First-principles data

P diffusion along the Σ11 (113)[1-10] symmetric tilt grain boundary in fcc Rh by RPBE (remark: the same calculation in r2SCAN missed its lab check) -> migration barrier of the pair of substitutional P and a vacancy on Rh sites (along [1-10]) 0.95 eV, migration barrier of the pair of substitutional P and a vacancy on Rh sites (along [33-2]) 1.16 eV, migration barrier of the P interstitial or interstitialcy (along [1-10]) 2.01 eV, migration barrier of the P interstitial or interstitialcy (along [33-2]) 2.49 eV